hydroxylated monoclinic HfO2 (001) facet with 7.6 μ-OH groups per nm², C atom (bonded to O and 2 C) of intact adsorbed hexafluoroacetylacetone (enol), coverage 0.95 × 10¹⁴ cm⁻² by r2SCAN ΔSCF on r2SCAN+rVV10 geometries (remark: not checked against measurements; at best metastable, as a reacted form is lower) → C 1s core-electron binding energy (CEBE) shift relative to C attached to O and 2 C in hexafluoroacetylacetone vapor, with heavy neighbors 1.31, 1.36 and 1.52 Å away -2.52 eV, initial-state part of the C 1s shift (relative to C bonded to O and 2 C in gaseous Hhfac, 1.31, 1.36 and 1.52 Å from its heavy neighbours) -1.34 eV, final-state (screening) part of the C 1s shift (relative to C bonded to O and 2 C in gaseous Hhfac, 1.31, 1.36 and 1.52 Å from its heavy neighbours) -1.18 eV